DFT results

Crystal & Symmetry & System & Functional & Surface formation energy [J/m^2] \\
\hline
MnNi2 & I41/amd & (100) surface & DFT-r2SCAN & 2.28 \\